First-principles data

A Ga atom (neighbours O at 1.87, 1.88, 1.92, 1.96 and 2.13 Å; nearest metal In at 3.08 Å) in amorphous InGaO_x (In/Ga = 1/2) (no defects, quench #3) was studied in HSE06 ΔSCF on r²SCAN geometries (remark: not checked against measurements; a learned potential made the glass), where its Ga 2p XPS binding energy shift vs. the mean over Ga atoms in the defect-free film equals -0.43 eV. A Ga atom (with a share of the trapped electrons; neighbours O at 1.90, 1.94 and 1.95 Å; nearest metal Zn at 2.49 Å; 1.61 Å from the defect) at an O vacancy with one H 3.6 Å away (charge -1; as H on metal; the missing O was bonded to 3 In and 1 Ga; the metals nearest to the vacant site are Zn at 1.5 Å, Ga at 1.6 Å, In at 2.5 Å, Zn at 2.8 Å and Zn at 3.5 Å) in amorphous In-Ga-Zn oxide (In:Ga:Zn = 3:1:2) was studied in HSE06 ΔSCF on r²SCAN geometries (remark: not checked against measurements; a learned potential made the glass; it may ionize in a larger cell; metals trap two of the electrons, and in HSE06 such forms are almost never as stable as charge +1; without the cell's charged background, about 0.2 eV higher per unit of positive charge), where its Ga 2p XPS binding energy shift vs. the mean over Ga atoms in the defect-free film equals -0.56 eV. Within HSE06 ΔSCF on r²SCAN geometries, a Ga atom (neighbours O at 1.83, 1.88 and 1.94 Å; H at 1.57 Å; nearest metal Zn at 3.04 Å; 1.57 Å from the defect) at an O vacancy with one H 4.2 Å away (charge -1; as H on metal; the missing O was bonded to 1 Ga and 3 Zn; the metals nearest to the vacant site are Zn at 1.4 Å, Zn at 1.4 Å, Zn at 1.6 Å, Zn at 3.4 Å and Zn at 3.4 Å) in amorphous mixed oxide of indium, gallium and zinc in the atomic proportions 1:3:6 (remark: not checked against measurements; a learned potential made the glass; metals trap two of the electrons, and in HSE06 such forms are almost never as stable as charge +1; without the cell's charged background, about 0.2 eV higher per unit of positive charge) is found to have a Ga 2p XPS binding energy shift vs. the mean over Ga atoms in the defect-free film of -0.25 eV. Within r²SCAN ΔSCF on HSE06 geometries, a Ga atom (bonded to 4 O at 1.80 to 1.94 Å; bonded to the added O; 5.4 Å into the amorphous InGaZnO4 from the interface) at interstitial O (charge 0; 5.3 Å into the amorphous InGaZnO4 from the interface) in a stack of amorphous InGaZnO₄ with an amorphous Al₂O₃ overlayer (remark: atoms' shifts narrowly missed their lab check; one small model of the interface; includes a wider rearrangement of the stack) is found to have a Ga 2p binding energy shift with respect to the same atom without the defect of 0.13 eV. Within r²SCAN ΔSCF, a Ga atom (with a share of the trapped electrons; neighbours O at 1.94, 1.96, 2.02 and 2.02 Å; nearest metal Ga at 2.42 Å; 3.49 Å from the defect) at an O vacancy holding one H (charge -1; as H on metal; the missing O was bonded to 3 Ga; nearest metals Ga at 1.9 Å, Ga at 2.0 Å, Ga at 2.2 Å, Ga at 3.0 Å and Ga at 3.2 Å) in glassy Ga₂O₃ (remark: not checked against measurements; a learned potential made the glass; metals trap two of the electrons; without the cell's charged background, about 0.2 eV higher per unit of positive charge) is found to have a Ga 2p XPS binding energy shift vs. the mean over Ga atoms in the defect-free film of -1.14 eV. A Ga atom (bonded to 4 O at 1.81 to 1.91 Å; 3.8 Å from the defect's centre; 2.8 Å into the amorphous InGaZnO4 from the interface) at interstitial O (charge +2; 6.2 Å into the amorphous InGaZnO4 from the interface) in a stack of amorphous InGaZnO₄ with an amorphous SiO₂ overlayer was studied in PBEsol ΔSCF on HSE06 geometries (remark: atoms' shifts narrowly missed their lab check; one small model of the interface; includes a wider rearrangement of the stack; an unsure alignment; atoms move off their sites), where its Ga 2p binding energy shift with respect to the same atom without the defect equals 0.26 eV, its ΔEB^initial(Ga 2p) vs. the same atom without the defect equals 0.28 eV and its contribution of final-state screening to the gallium 2p XPS shift compared with the same atom without the defect equals -0.02 eV. Within r²SCAN ΔSCF, a Ga atom (neighbours O at 1.81, 1.83 and 1.85 Å; H at 1.67 Å; nearest metal Ga at 2.83 Å; 1.67 Å from the defect) at an O vacancy holding two H (charge +2; as one H on metal and a hydroxyl; the missing O was bonded to 3 Ga; nearest metals Ga at 1.8 Å, Ga at 1.8 Å, Ga at 2.5 Å, Ga at 3.3 Å and Ga at 3.4 Å) in amorphous GaZnO_x (Ga/Zn = 5/1) (remark: not checked against measurements; a learned potential made the glass; without the cell's charged background, about 0.2 eV higher per unit of positive charge) is found to have a Ga 2p XPS binding energy shift vs. the mean over Ga atoms in the defect-free film of 0.77 eV. Within LAK ΔSCF on r²SCAN geometries, the nearest metal to an H on metal at an O vacancy holding one H (charge +1) in amorphous InGaO_x (In/Ga = 1/5) (remark: not checked against measurements; a learned potential made the glass; without the cell's charged background, about 0.2 eV higher per unit of positive charge; some sites aren't minima in HSE06; some sites include a lasting rearrangement of the glass) is found to have an average Ga 2p chemical shift at 24 gallium sites from the mean gallium binding energy in the defect-free film of 0.09 eV, a minimum Ga 2p core-level binding-energy shift over 24 Ga sites (relative to the Ga mean in the defect-free film) of -0.51 eV, a ΔBE(Ga 2p) relative to the Ga mean in the defect-free film (max of 24 Ga sites) of 0.84 eV, a mean Ga 2p binding-energy shift of the 16 sites coordinated by 3 O and 1 H, referenced to the mean for Ga in the defect-free film of 0.07 eV and a mean Ga 2p binding-energy shift of the 8 sites coordinated by 4 O and 1 H, referenced to the mean for Ga in the defect-free film of 0.11 eV. A Ga atom (neighbours O at 1.79, 1.84, 1.88 and 1.88 Å; nearest metal Zn at 2.87 Å) in amorphous mixed oxide of indium, gallium and zinc in the atomic proportions 2:1:3 (no defects, quench #4) was studied in r²SCAN ΔSCF (remark: not checked against measurements; a learned potential made the glass), where its Ga 2p XPS binding energy shift vs. the mean over Ga atoms in the defect-free film equals 0.00 eV. Within PBEsol ΔSCF on r²SCAN geometries, Rh at the Ga position in GaN (charge +2, atom: Ga with 4 N at 1.92 to 2.02 Å, 3.2 Å from the defect) (remark: such values missed their lab check, which had only other elements) is found to have a ΔBE(Ga 2p) vs. defect-free bulk of 0.80 eV. Within HSE06 ΔSCF, a Ga atom (bonded to 4 O at 1.93 to 2.12 Å; 1.5 Å from the defect's centre; 1.8 Å into the amorphous InGaZnO4 from the interface) at an O vacancy (charge 0; 0.9 Å into the amorphous InGaZnO4 from the interface) in a stack of amorphous HfO2 on amorphous InGaZnO4 (remark: atoms' shifts narrowly missed their lab check; one small model of the interface) is found to have a Ga 2p XPS peak shift toward higher binding energy from the average position inside the amorphous InGaZnO₄ before the defect is introduced of -0.70 eV. Within HSE06 ΔSCF on r²SCAN geometries, a Ga atom (neighbours O at 1.85, 1.95, 1.97 and 2.22 Å; H at 1.57 Å; nearest metal Ga at 3.10 Å; 1.57 Å from the defect) at interstitial H (charge -1; as H on metal; nearest metals Ga at 1.6 Å, Zn at 2.4 Å, Ga at 2.8 Å, Zn at 2.9 Å and Ga at 3.0 Å) in amorphous mixed oxide of indium, gallium and zinc in the atomic proportions 1:4:1 (remark: not checked against measurements; a learned potential made the glass; usually not the lowest form at this charge; without the cell's charged background, about 0.2 eV higher per unit of positive charge) is found to have a Ga 2p XPS binding energy shift vs. the mean over Ga atoms in the defect-free film of -0.33 eV.